harmonic transition-state theory on r2SCAN+rVV10//rev-vdW-DF2 gives H2O* → OH* + H* on Ru(10-15) precovered with 1.2 dmbd nm⁻² (1.69 nm² cell, dmbd: 2,3-dimethylbutadiene) (remark: the same calculation in rev-vdW-DF2 missed its lab check on clean surfaces' barriers; any barrier to entering the layer is left out) a common logarithm of the reaction probability per surface collision from the gas phase at 300 °C, layer blocking not included of 0.0.

harmonic transition-state theory on optB88-vdW//rev-vdW-DF2 predicts that the reaction Mo(PhEt)2* → Mo(PhEt)* + PhEt* on Mo(321) precovered with 0.6 PhEt per nm² (1.67 nm² cell, PhEt: ethylbenzene) (remark: the same calculation in rev-vdW-DF2 missed its lab check on clean surfaces' barriers; any barrier to entering the layer is left out; may be too fast, as any rise to the separated fragments isn't counted) has a common logarithm of the reaction probability per surface collision from the gas phase at 300 °C, layer blocking not included of 0.0.

harmonic transition-state theory on optB88-vdW//rev-vdW-DF2 predicts that the reaction HCOOH* → HCOO* + H* on Rh(211) precovered with 1.7 (EtCp) per nm² (1.78 nm² cell) (remark: the same calculation in rev-vdW-DF2 missed its lab check on clean surfaces' barriers; any barrier to entering the layer is left out) has a common logarithm of the reaction probability per surface collision from the gas phase at 300 °C, layer blocking not included of 0.0.

harmonic transition-state theory on r2SCAN+rVV10//rev-vdW-DF2 predicts that the surface reaction SiH3Cl(ads) → SiH3(ads) + Cl(ads) on Ni/Si-terminated NiSi(111) initially covered with PF3 at 2.6 per nm² (in-plane cell area 1.16 nm²) (remark: the same calculation in rev-vdW-DF2 missed its lab check on clean surfaces' barriers; any barrier to entering the layer is left out) has a common logarithm of the reaction probability per surface collision from the gas phase at 300 °C, layer blocking not included of -5.6.

harmonic transition-state theory on rev-vdW-DF2 gives Ir(Me-amd)(CO)2* -> Ir(CH3NC(CH3)NCH2)(CO)2* + H* on Ir(111) with 5.6×10¹⁴ CO cm⁻² preadsorbed (1.61 nm² cell, Me-amd: N,N'-dimethylacetamidinate) (remark: this method missed its lab check on clean surfaces' barriers; any barrier to entering the layer is left out; may be too fast, as any rise to the separated fragments isn't counted) a common logarithm of the reaction probability per surface collision from the gas phase at 300 °C, layer blocking not included of 0.0.

harmonic transition-state theory on rev-vdW-DF2 gives SiH2I2(ads) → SiHI2(ads) + H(ads) on Si-terminated tetragonal WSi2(112), CO-precovered at 9.6 nm⁻² (in-plane cell area 1.24 nm²) (remark: this method missed its lab check on clean surfaces' barriers; the layer has a lower arrangement that the search missed; the surface itself rearranges; counts from the reactant's rearranged layer; the search may have missed a lower arrangement of the layer; may include a further rebuilding of the surface; the layer is metastable; only an estimate, as no saddle converged) a common logarithm of the reaction probability per surface collision from the gas phase at 300 °C, layer blocking not included of -16.7.

harmonic transition-state theory on RPBE//rev-vdW-DF2 predicts that the reaction Ru(CO)5* → Ru(CO)4* + CO* on Al-terminated RuAl(100) precovered with 16.1 H per nm² (1.61 nm² cell) (remark: any barrier to entering the layer is left out; may be too fast, as any rise to the separated fragments isn't counted) has a common logarithm of the reaction probability per surface collision from the gas phase at 300 °C, layer blocking not included of -2.8.

harmonic transition-state theory on optB88-vdW//rev-vdW-DF2 gives the reaction Co(iPr-amd)2* → Co(CH3CH(CH3)NC(CH3)NC(CH3)CH3)(iPr-amd)* + H* on Co/Si-terminated CoSi(100) precovered with 0.6 iPr-amd per nm² (1.56 nm² cell, iPr-amd: N,N'-diisopropylacetamidinate) (remark: the same calculation in rev-vdW-DF2 missed its lab check on clean surfaces' barriers; DFT didn't follow the whole path; may be too fast, as any rise to the separated fragments isn't counted) a common logarithm of the reaction probability per surface collision from the gas phase at 300 °C, layer blocking not included of 0.0.

harmonic transition-state theory on rev-vdW-DF2 predicts that I loss from TiI4* to give TiI3* and I* on the Al-terminated (110) facet of Al3Ti already carrying 17.1 Al adatoms per nm² (in-plane cell area 1.4 nm²) (remark: this method missed its lab check on clean surfaces' barriers; the saddle has no imaginary mode on a rigid slab; may be too fast, as any rise to the separated fragments isn't counted) has a log10 of the reactive sticking probability at 300 °C of 0.0.

harmonic transition-state theory on RPBE//rev-vdW-DF2 gives the reaction Si2H6* → SiH3SiH2* + H* on Si-terminated NbSi2(10-12) precovered with 16.3 F per nm² (1.53 nm² cell) (remark: the layer has a lower arrangement that the search missed; the surface itself rearranges; the layer rearranges into a higher form than its reference, and a lower one may exist; may include a further rebuilding of the surface) a common logarithm of the reaction probability per surface collision from the gas phase at 300 °C, layer blocking not included of -21.6.

harmonic transition-state theory on r2SCAN+rVV10//rev-vdW-DF2 gives the reaction SiCl4* → SiCl3* + Cl* on Si-terminated tetragonal MoSi2(112) precovered with 14.5 F per nm² (1.24 nm² cell) (remark: the same calculation in rev-vdW-DF2 missed its lab check on clean surfaces' barriers; the layer has a lower arrangement that the search missed; the saddle has no imaginary mode on a rigid slab; the surface itself rearranges; may include a further rebuilding of the surface; the saddle is mainly another motion than the bond's breaking; may be too fast, as any rise to the separated fragments isn't counted) a common logarithm of the reaction probability per surface collision from the gas phase at 300 °C, layer blocking not included of -29.9.

harmonic transition-state theory on RPBE//rev-vdW-DF2 gives the reaction Rh(CH2CHCH2)(CO)2* → Rh(CH2CHCH2)(CO)* + CO* on Si-terminated MnP-type RhSi(011) (axes b < a < c) precovered with 7.6 CH3 per nm² (in-plane cell area 1.58 nm²) (remark: the barrier may be far too high, as the path may not begin at the reactant's lowest pose; the layer rearranges into a higher form than its reference, and a lower one may exist; the search may have missed a lower arrangement of the layer; may be too fast, as any rise to the separated fragments isn't counted) a common logarithm of the reaction probability per surface collision from the gas phase at 300 °C, layer blocking not included of -37.4.

harmonic transition-state theory on optB88-vdW//rev-vdW-DF2 predicts that the reaction Si3H8* → SiH3SiH2SiH2* + H* on Ni-terminated δ-Ni2Si(100) (axes b < a < c) precovered with 2.9 CH2CHCH2 per nm² (1.05 nm² cell) (remark: the same calculation in rev-vdW-DF2 missed its lab check on clean surfaces' barriers; the layer rearranges into a higher form than its reference, and a lower one may exist) has a common logarithm of the reaction probability per surface collision from the gas phase at 300 °C, layer blocking not included of 0.0.

harmonic transition-state theory on r2SCAN+rVV10//rev-vdW-DF2 predicts that the reaction MoO2Cl2* → MoOCl2* + O* on Si-terminated Mo3Si(110) precovered with 7.4 CH3 per nm² (1.35 nm² cell) (remark: the same calculation in rev-vdW-DF2 missed its lab check on clean surfaces' barriers; the layer has a lower arrangement that the search missed; the barrier may be far too high, as the path may not begin at the reactant's lowest pose; the layer rearranges into a higher form than its reference, and a lower one may exist; the barrier may be far too high, as the top wasn't joined to the reactant; no saddle, as the path falls straight to the products; may be too fast, as any rise to the separated fragments isn't counted) has a common logarithm of the reaction probability per surface collision from the gas phase at 300 °C, layer blocking not included of 0.0.

harmonic transition-state theory on r2SCAN+rVV10//rev-vdW-DF2 predicts that the reaction Ni(iPr-amd)2* → Ni(CH3CH(CH3)NC(CH3)NC(CH3)CH3)(iPr-amd)* + H* on Al/Ni-terminated NiAl(110) precovered with 0.6 iPr-amd per nm² (1.64 nm² cell, iPr-amd: N,N'-diisopropylacetamidinate) (remark: the same calculation in rev-vdW-DF2 missed its lab check on clean surfaces' barriers; any barrier to entering the layer is left out; may be too fast, as any rise to the separated fragments isn't counted) has a common logarithm of the reaction probability per surface collision from the gas phase at 300 °C, layer blocking not included of -1.7.

harmonic transition-state theory on rev-vdW-DF2 gives the reaction SiH3CH3* → SiH2CH3* + H* on Si-terminated CoSi2(111) precovered with 2.7 Me-amd per nm² (1.49 nm² cell, Me-amd: N,N'-dimethylacetamidinate) (remark: this method missed its lab check on clean surfaces' barriers; the layer has a lower arrangement that the search missed; counts from the reactant's rearranged layer; the top may be too high, as its layer is in a higher form than the reactant's) a common logarithm of the reaction probability per surface collision from the gas phase at 300 °C, layer blocking not included of -7.9.

harmonic transition-state theory on optB88-vdW//rev-vdW-DF2 gives the reaction RuCl2(CO)3* → RuCl2(CO)2* + CO* on Ru/Si-terminated CsCl-type RuSi(110) precovered with 6.2 CH3 per nm² (in-plane cell area 0.97 nm²) (remark: the same calculation in rev-vdW-DF2 missed its lab check on clean surfaces' barriers; the surface itself rearranges; the layer rearranges into a higher form than its reference, and a lower one may exist; may be too fast, as any rise to the separated fragments isn't counted) a common logarithm of the reaction probability per surface collision from the gas phase at 300 °C, layer blocking not included of 0.0.

harmonic transition-state theory on RPBE//rev-vdW-DF2 predicts that the reaction Si3H8* → SiH3SiH2SiH2* + H* on Si-terminated PtSi(011) (axes b < a < c) precovered with 4.4 PF3 per nm² (in-plane cell area 1.58 nm²) (remark: the layer has a lower arrangement that the search missed; the search may have missed a lower arrangement of the layer; the saddle is mainly another motion than the bond's breaking) has a common logarithm of the reaction probability per surface collision from the gas phase at 300 °C, layer blocking not included of -17.9.

harmonic transition-state theory on rev-vdW-DF2 predicts that Cl loss from SiHCl3* to give SiHCl2* and Cl* on the Si-terminated (10-12) facet of TaSi2 already carrying 7.9 Br adatoms per nm² (in-plane cell area 1.53 nm²) (remark: this method missed its lab check on clean surfaces' barriers; the layer has a lower arrangement that the search missed; the surface itself rearranges; the layer rearranges into a higher form than its reference, and a lower one may exist; may include a further rebuilding of the surface; only an estimate, as no saddle converged) has a common logarithm of the reaction probability per surface collision from the gas phase at 300 °C, layer blocking not included of -23.4.

harmonic transition-state theory on r2SCAN+rVV10//rev-vdW-DF2 predicts that the elementary step Ta(CH3)3Cl2* → Ta(CH3)2Cl2* + CH3* over the Al termination of Al3Ta(110) in the presence of preadsorbed tantalum (17.9 atoms/nm²) (in-plane cell area 1.4 nm²) (remark: the same calculation in rev-vdW-DF2 missed its lab check on clean surfaces' barriers; may be too fast, as any rise to the separated fragments isn't counted; DFT didn't follow the whole path; further bonds break past the saddle) has a log10 of the reactive sticking probability at 300 °C of 0.0.

harmonic transition-state theory on optB88-vdW//rev-vdW-DF2 gives dissociation of adsorbed SiH3N(CH3)2 into adsorbed N(CH3)2 and SiH3 on the Si-terminated (111) surface of C54 TiSi2 carrying 8.8 Br atoms per nm² (in-plane cell area 1.36 nm²) (remark: the same calculation in rev-vdW-DF2 missed its lab check on clean surfaces' barriers; the layer has a lower arrangement that the search missed; the surface itself rearranges; the layer rearranges into a higher form than its reference, and a lower one may exist; the search may have missed a lower arrangement of the layer; may include a further rebuilding of the surface; the layer is metastable; only an estimate, as no saddle converged; may be too fast, as any rise to the separated fragments isn't counted) a common logarithm of the reaction probability per surface collision from the gas phase at 300 °C, layer blocking not included of -22.3.